Computed values

compound & symmetry & system & method & remark & smallest-magnitude principal value of the ⁹¹Zr hyperfine tensor [MHz] & ⁹¹Zr principal hyperfine coupling constant of intermediate magnitude [MHz] & largest-magnitude principal value of the ⁹¹Zr hyperfine tensor [MHz] \\
\hline
baddeleyite (ZrO$_2$) & - & carbon–carbon complex (C$_\text{O}$–C$_\text{O}$), charge +1, spin 1/2, on the O site with 3 Zr at a mean 2.09 Å and the O site with 3 Zr at a mean 2.09 Å, about C1 symmetry, nucleus: Zr with 6 O at 2.04 to 2.29 Å and 1 C at 2.36 Å, 3.27 Å from the atom with the most spin & hybrid DFT (HSE06) & hardly checked against measurements for such a metal; much of the isotropic part may be the PAW potential's error; the isotropic part is numerically unsure by about 3 MHz; the orbital term is left out, and may be large; the isotropic part lacks core polarization & -19.0 & -20.2 & -33.3 \\
α-quartz SiO$_2$ & P3$_2$21, No. 154 & zirconium–gallium complex (Zr$_\text{Si}$–Ga$_\text{Si}$), charge 0, spin 1/2, about C1 symmetry, nucleus: Zr with 4 O at 1.90 to 2.05 Å, part of the defect, 2.05 Å from the atom with the most spin & hybrid DFT (HSE06) & HSE06, which gave the structure, may spread the hole too far; the isotropic part is numerically unsure by about 3 MHz; the isotropic part lacks core polarization & 4.79 & 22.0 & 22.2 \\
ordered Hf$_{0.5}$Zr$_{0.5}$O$_2$ & Pc, No. 7 & lanthanum–gallium complex (La$_\text{Hf}$–Ga$_\text{Hf}$), polar orthorhombic phase, Hf and Zr in alternate (001) planes, charge -1, spin 1/2, about C1 symmetry, nucleus: Zr with 7 O at 2.05 to 2.32 Å, 2.15 Å from the atom with the most spin & hybrid DFT (HSE06) & this charge is never the stable one; the isotropic part is numerically unsure by about 3 MHz; the isotropic part lacks core polarization & -3.08 & -3.60 & -14.8 \\
wurtzite AlN & - & zirconium–zinc complex (Zr$_\text{Al}$–Zn$_\text{Al}$), charge +1, spin 1/2, about Cs symmetry, nucleus: Zr with 5 N at 2.03 to 2.93 Å, part of the defect, 4.98 Å from the atom with the most spin & hybrid DFT (HSE06) & the isotropic part is numerically unsure by about 3 MHz; the isotropic part lacks core polarization & -8.40 & -8.50 & -12.1 \\